First-principles data

Li$_{8}$GeO$_{6}$ (space group R$\bar{3}$, no. 148) by r²SCAN → formation energy per atom -2.0 eV atom⁻¹
Fe$_{5}$B$_{2}$P (space group I4/mcm, no. 140) by r²SCAN → formation energy per atom -0.3 eV atom⁻¹
HgCuRbS$_{2}$ (space group I$\bar{4}$m2, no. 119) by r²SCAN+rVV10 → formation energy per atom -0.6 eV atom⁻¹
Co$_{2}$NbZr$_{3}$ (space group Fmm2, no. 42) by PBE → formation energy per atom -0.2 eV atom⁻¹
K2CaC4 (space group Pn-3m) by r²SCAN → formation energy per atom 0.2 eV atom⁻¹
CuNi2Cl6 (space group C2/m) by r²SCAN+rVV10 → formation energy per atom -1.0 eV atom⁻¹
VTl$_{2}$Br$_{2}$Cl$_{4}$ (space group Fmmm, no. 69) by r²SCAN+rVV10 → formation energy per atom -1.3 eV atom⁻¹
Tl$_{5}$KS$_{3}$ (space group C2/m, no. 12) by r²SCAN+rVV10 → formation energy per atom -0.5 eV atom⁻¹
RuCrAs (space group P$\bar{6}$2m, no. 189) by PBE → formation energy per atom -0.1 eV atom⁻¹
Fe$_{2}$OF$_{4}$ (space group I4/mmm, no. 139) by r²SCAN+U → formation energy per atom -2.3 eV atom⁻¹
In$_{2}$Ba$_{3}$P$_{4}$ (space group C2/c, no. 15) by HSE06 → formation energy per atom -1.0 eV atom⁻¹
D024 Pt$_{3}$Hf, treated as non-magnetic by PBE → formation energy per atom -1.1 eV atom⁻¹; vs lab value: Pt3Hf (P63/mmc): formation enthalpy = -1.33 eV/atom (298 K)
LiMg4GaO6 (space group C2/m) by HSE06 → formation energy per atom -2.5 eV atom⁻¹
CuLuTe$_{2}$ (space group P3m1, no. 156) by r²SCAN+rVV10 → formation energy per atom -1.0 eV atom⁻¹
Fe$_{2}$BaOSe$_{2}$ (space group Pmmn, no. 59) by r²SCAN+rVV10 → formation energy per atom -1.4 eV atom⁻¹
RbVP2S7 (space group C2) by r²SCAN+rVV10 → formation energy per atom -0.8 eV atom⁻¹
Ni$_{4}$LiO$_{5}$ (space group C2/m, no. 12) by r²SCAN+U → formation energy per atom -1.3 eV atom⁻¹
NaSbO3 (space group Pnma) by r²SCAN → formation energy per atom -1.6 eV atom⁻¹
Fe3CoSi2 (space group P-3m1) by r²SCAN → formation energy per atom -0.3 eV atom⁻¹
Tc (space group Im-3m) by r²SCAN → formation energy per atom 0.2 eV atom⁻¹
RhNiMn$_{2}$ (space group P4/mmm, no. 123) by r²SCAN → formation energy per atom -0.4 eV atom⁻¹
Ni$_{4}$Li$_{2}$TeO$_{8}$ (space group I4/mmm, no. 139) by r²SCAN+U → formation energy per atom -1.4 eV atom⁻¹
CuTaF8 (space group C2/m), no spin by r²SCAN → formation energy per atom -2.6 eV atom⁻¹
NaBS$_{2}$O$_{8}$ (space group I$\bar{4}$, no. 82) by r²SCAN → formation energy per atom -1.7 eV atom⁻¹
ordered Mg$_{1.5}$Cd$_{1.5}$B$_{2}$O$_{6}$ (space group R3, no. 146) by r²SCANh → formation energy per atom -2.4 eV atom⁻¹
GaPtSr (space group Pnma, no. 62) by r²SCAN → formation energy per atom -0.9 eV atom⁻¹
EuBeSbO5 (space group C2/c) by r²SCAN → formation energy per atom -2.4 eV atom⁻¹
AuKSb (space group Cmcm, no. 63) by PBEsol → formation energy per atom -0.4 eV atom⁻¹
ZnCuBS$_{3}$ (space group Cc, no. 9) by HSEsol → formation energy per atom -0.6 eV atom⁻¹
MnAgCl$_{3}$ (space group C2/m, no. 12) by r²SCAN+U+rVV10 → formation energy per atom -1.2 eV atom⁻¹
TiTlTe$_{2}$ (space group R3m, no. 160) by r²SCAN+rVV10 → formation energy per atom -0.6 eV atom⁻¹
NaAs$_{2}$O$_{3}$Cl (space group R3m, no. 160) by r²SCAN+rVV10 → formation energy per atom -1.5 eV atom⁻¹